Compound & Symmetry & System & Theory & Remark & Result \\
\hline
La4Ba2As3N2 & No. 139 & (101) face, 4.8 Å thick film & HSE06 hybrid DFT & - & theoretical band gap 0.0 eV \\
Sc2Fe2CSn2 & No. 12 & - & PET-OMat-S (machine-learned potential) & without LO-TO splitting & top zone-centre optical mode 734 cm⁻¹ \\
BaHBr2 & No. 10 & neutral Ba vacancy (16-fold site), 32-atom cell, chemical potentials of the pure elements & DFT (PBEsol) & - & E_form 9.0 eV \\
PtCaP & No. 187 & (11-20) face, 22.1 Å thick film & r2SCAN meta-GGA & - & average nearest-neighbor distance ⟨dNN⟩ 2.564 Å; height difference between the highest and lowest nuclei in the film 20.46 Å; closest atom–atom distance 2.258 Å \\
AlRh4 & No. 87 & (110) face, 8.4 Å thick film & HSE06 hybrid DFT & - & workfunction 4.7 eV \\
CaSrSiGeN2 & No. 6 & - & HSE06 hybrid DFT & doubtful: it includes the strain energy of another functional's geometry & mixing enthalpy with respect to P21/m SrCaGe2N2 and P21/m SrCaSi2N2 17.32 meV per atom \\
Sc3SiTe2 & No. 12 & P dopant on a Te site (site 2 of 3), 1 out of 12 & r2SCAN meta-GGA & - & DOS within ~0.4 eV of EF 0.363 states/eV per atom \\
Ga5P3As2 & No. 44 & - & MACE-MPA-0 (machine-learned potential) & - & bulk modulus B0 77 GPa \\